Task: estimate the r2SCAN+rVV10 result for Sr2CaRh (space group Cmcm).
Answer: C$_{44}$ 8.9 GPa, C$_{55}$ 14.9 GPa and C$_{66}$ 14.2 GPa

Task: estimate the r2SCAN result for PdAs$_4$ (space group #14).
Answer: C$_{11}$ 138 GPa, C$_{12}$ 65.6 GPa, C$_{13}$ 61.2 GPa, C$_{22}$ 125 GPa, C$_{23}$ 60.1 GPa and C$_{33}$ 97.6 GPa

Q: What does r2SCAN give for VFe$_2$Pd$_6$ (space group #69)?
A: The C$_{44}$ is 88.4 GPa, the C$_{55}$ is 88.4 GPa and the C$_{66}$ is 93.6 GPa.

Q: What does r2SCAN give for MgZnIn (space group #216)?
A: The C$_{11}$ is 89.1 GPa, the C$_{12}$ is 36.2 GPa and the C$_{44}$ is 33.7 GPa.

Q: What does r2SCAN+rVV10 give for Ba2Cu2ZrSe5 (space group C2/m)?
A: The C$_{11}$ is 77.4 GPa, the C$_{12}$ is 39.6 GPa, the C$_{13}$ is 41.8 GPa, the C$_{22}$ is 112 GPa, the C$_{23}$ is 23.6 GPa and the C$_{33}$ is 85.0 GPa.

Q: What does r2SCAN give for Ti$_8$Mo$_2$Ir (space group #12)?
A: The C$_{46}$ is -2.1 GPa.

Q: What does r2SCAN+rVV10 give for C$_{20}$H$_{28}$CuN$_{10}$O$_8$ (space group #2)?
A: The C$_{11}$ is 23.7 GPa, the C$_{12}$ is 14.8 GPa, the C$_{13}$ is 9.5 GPa, the C$_{22}$ is 24.2 GPa, the C$_{23}$ is 12.9 GPa and the C$_{33}$ is 36.5 GPa.

Q: What does r2SCAN give for LaCuOSe (space group P4/nmm)?
A: The C$_{11}$ is 170 GPa, the C$_{12}$ is 46.4 GPa, the C$_{13}$ is 57.1 GPa, the C$_{33}$ is 100 GPa, the C$_{44}$ is 22.1 GPa and the C$_{66}$ is 43.2 GPa.

Q: What does r2SCAN give for Sr4HgSn2 (space group R-3m)?
A: The C$_{11}$ is 57.8 GPa, the C$_{12}$ is 15.8 GPa, the C$_{13}$ is 15.9 GPa, the C$_{33}$ is 55.7 GPa, the C$_{44}$ is 21.9 GPa and the C$_{14}$ is 2.6 GPa.

Q: What does r2SCAN give for FeRh$_4$Zn$_2$Sn (space group #123)?
A: The C$_{11}$ is 334 GPa, the C$_{12}$ is 113 GPa, the C$_{13}$ is 154 GPa, the C$_{33}$ is 298 GPa, the C$_{44}$ is 112 GPa and the C$_{66}$ is 67.5 GPa.

Q: What does r2SCAN give for Ca$_3$Pd$_4$Sb$_4$ (space group #71)?
A: The C$_{11}$ is 135 GPa, the C$_{12}$ is 54.1 GPa, the C$_{13}$ is 51.1 GPa, the C$_{22}$ is 154 GPa, the C$_{23}$ is 54.9 GPa and the C$_{33}$ is 143 GPa.

Q: What does r2SCAN+rVV10 give for Cu$_2$MnSnTeSe$_3$ (space group #8)?
A: The C$_{11}$ is 94.7 GPa, the C$_{12}$ is 33.5 GPa, the C$_{13}$ is 50.6 GPa, the C$_{22}$ is 95.6 GPa, the C$_{23}$ is 51.4 GPa and the C$_{33}$ is 78.3 GPa.

Task: estimate the r2SCAN+U result for Ca$_2$YMoO$_6$ (space group #14).
Answer: C$_{44}$ 70.6 GPa, C$_{55}$ 62.9 GPa, C$_{66}$ 88.7 GPa, C$_{15}$ 1.5 GPa, C$_{25}$ -10.0 GPa and C$_{35}$ 4.6 GPa

Task: estimate the r2SCAN+U result for CaMoO$_3$ (space group #15).
Answer: C$_{44}$ 79.2 GPa, C$_{55}$ 103 GPa, C$_{66}$ 74.1 GPa, C$_{15}$ -8.5 GPa, C$_{25}$ 38.9 GPa and C$_{35}$ 13.6 GPa

Task: estimate the r2SCAN result for La$_3$AlGe$_3$ (space group #44).
Answer: C$_{44}$ 41.8 GPa, C$_{55}$ 34.7 GPa and C$_{66}$ 66.4 GPa

Task: estimate the r2SCAN result for La$_2$IrSi$_2$ (space group #12).
Answer: C$_{44}$ 38.8 GPa, C$_{55}$ 42.4 GPa, C$_{66}$ 32.6 GPa, C$_{15}$ -9.0 GPa, C$_{25}$ -2.7 GPa and C$_{35}$ -30.8 GPa